Ag6OsCl12 (R-3, #148)
functional: r2SCAN+rVV10
magnetization M: 0.11 μB/atom

InAsTe3 (R3m)
functional: r2SCAN+rVV10
magnetization M: 0.00 μB/atom

CaGa (Cmcm, #63)
functional: optB86b-vdW
magnetization M: 0.00 μB/atom

CsTe2O6 (R-3m)
functional: HSE
magnetization M: 0.00 μB/atom

AgBe2GaTe4 (I-42m, #121)
functional: HSE06+D3
magnetization M: 0.00 μB/atom

LaCrOS2 (Pnma)
functional: r²SCAN
magnetization M: 0.60 μB/atom

RbAg2Te2 (P2_1/m, #11)
functional: r2SCAN+rVV10
magnetization M: 0.00 μB/atom

nordenskiöldine (CaSn(BO3)2)
functional: HSE
magnetization M: 0.00 μB/atom